DFT results

DFT-PBE run on CSi7 in Amm2, -1% uniaxial strain along [010] finished: near-Fermi-level density of states (DOS, window half-width ≈ 0.2 eV) = 0.089 states/eV per atom
DFT-r2SCAN run on Hf3Nb2O10 in #139, -2.4% biaxial strain in the (001) plane finished: ⟨σ_∥⟩ (tension positive) = -16.29 GPa
TPSS run on HfTaO4 in #65 (remark: doubtful: it includes the strain energy of another functional's geometry) finished: structural energy difference relative to the R-3m form = -83.32 meV per atom
DFT-r2SCAN run on ZnSbAsO in P4/nmm, at 12 GPa finished: a = 3.782 angstrom, lattice constant c = 8.500 angstrom, ρ = 7.594 g/cm³, mean NN distance = 2.351 angstrom, d_min(O–first shell) = 2.227 angstrom, maximum distance from O to its first-shell neighbors = 2.227 angstrom